Calculated properties

[DFT-PBEsol] tetragonal Ni7RhAl8 (I4/mmm, No. 139), dopants on nearby sites: N(E) within ~0.4 eV of E_F = 0.448 states/eV per atom
[DFT-r2SCAN] tetragonal Nb4Ru5Zn (P4/mmm, No. 123), neutral antisite Nb on the Ru sublattice (next to 8 Nb and 6 Ru), pure-element reservoirs, 40-atom supercell: formation energy E_f = -0.3 eV